Computed values

[r2SCAN meta-GGA] SrTiF6 (space group R-3): ab-plane effective electron mass = 21 mₑ, conduction-band effective mass along c = 16 mₑ
[HSE06 hybrid DFT] Fe₂InSnO₆ (iron indium tin oxide) (space group P1): theoretical band gap = 1.31 eV
[r2SCAN shifted to the HSE06 gap] thulium monosilicate (space group P2₁/c): RI at 589 nm (vibration direction 33° from a) = 1.82, refractive index at 589 nm for light polarized along b = 1.83, n (λ = 589 nm, E at 47° to c) = 1.84
[r2SCAN meta-GGA] BaZn2In9 (space group P6/mmm): density of states at the Fermi level = 0.44 per eV per atom
[r2SCAN meta-GGA] Ag₄MgF₆ (silver magnesium fluoride) (space group P4/mnc): mean net atomic charge of Ag from Bader analysis = 0.76 e, mean net atomic charge of Mg from Bader analysis = 1.77 e, mean net atomic charge of F from Bader analysis = -0.80 e
[r2SCAN meta-GGA] Ni10Ga6B (space group P-31m): E_form = -0.31 eV per atom
[r2SCAN meta-GGA] Sr₂Pt₈As (strontium platinum arsenide) (space group Amm2): Im ε_inter at ħω = 3 eV = 12, Im ε_inter at ħω = 5 eV = 5.5
[r2SCAN meta-GGA] SrPt₂SbAs (space group P4/nmm): Fermi-level density of states g(EF) in the presence of SOC = 0.55 per eV per atom
[r2SCAN+rVV10] FrLiHgPo₂ (space group Cmme): mean net atomic charge of Fr from Bader analysis = 0.76 e, mean net atomic charge of Li from Bader analysis = 0.88 e, mean net atomic charge of Hg from Bader analysis = 0.01 e, mean net atomic charge of Po from Bader analysis = -0.82 e
[r2SCAN meta-GGA] Ba3Ag3Sn (space group C2/m): average volume per atom = 35.5 Å³ per atom
[r2SCAN meta-GGA] Sr-Ni-Ru-In compound Sr₂NiRuIn₄ (space group Amm2): unscreened plasma frequency = 3.73 eV, rms band velocity at the Fermi level = 4.73 ×10⁵ m/s, bulk resistivity × electron mean free path = 17.7 ×10⁻¹⁶ Ω m², lowest plasma frequency ωp = 2.55 eV, highest plasma frequency ωp in any direction = 4.62 eV, ρ × λ (best axis) = 11.7 ×10⁻¹⁶ Ω m²
[r2SCAN+rVV10] Tl₃BiPu₂S₆ (thallium bismuth plutonium sulfide) (space group C2/m): mean net atomic charge of Tl from Bader analysis = 0.60 e, mean net atomic charge of Bi from Bader analysis = 1.36 e, mean net atomic charge of Pu from Bader analysis = 1.81 e, mean net atomic charge of S from Bader analysis = -1.13 e